Simulation summary

Formula & Space group & Case & Theory & Result \\
\hline
RbCrSe2 & R3m & - & HSE06 & calculated band gap 1.6 eV \\
CdC$_4$N$_2$H$_4$Cl$_2$ & C2/m, No. 12 & (100) slab, 17.3 Å film & r²SCAN & ionization energy 6.7 eV \\
Sc$_6$As$_2$P$_3$S & P$\bar{1}$, No. 2 & point defect Zr$_\text{Sc}$ (next to 1 As, 3 P and 2 S), 1 in 18 & r2SCAN+rVV10 & density of states within about 0.4 eV of the Fermi level 0.230 states/eV per atom \\
SrOs2O6 & P-31m & (10-11) surface, 6.8 Å film & r²SCAN & ionization energy 4.1 eV \\
scheelite-type lithium scandium tetrafluoride & - & (001) slab, 5.0 Å film & LDA & electron affinity 2.6 eV \\
Nb$_4$InC$_2$P & P$\bar{6}$m2, No. 187 & point defect Cl$_\text{P}$, 1 in 4 & HSE06 & density of states within about 0.4 eV of the Fermi level 0.330 states/eV per atom \\
CaPtAuAl$_2$ & P4/nmm, No. 129 & - & PET-OMAD-S (machine-learned potential) & energy of formation -0.8 eV/atom \\
CoSi4 & I4/mmm & Ni substituting for Co, 1 in 5 & HSE06 & density of states within about 0.4 eV of the Fermi level 0.210 states/eV per atom \\